SiCl4 adsorbed on non-crystalline SiO2 after drying, with strained, exposed Si atoms and 1.4 free OH per square nanometre, coverage 0.69 per nm², intact / r2SCAN+rVV10 (remark: one small patch, and a learned potential made the glass; the surface is metastable, as it has a lower form; at best metastable, as a reacted form is lower in r2SCAN+rVV10) / length of the shortest O-H···Cl H-bond, measured from the surface H atom to the acceptor 2.41 Å / largest change in silicon-chlorine bond length on adsorption 0.020 Å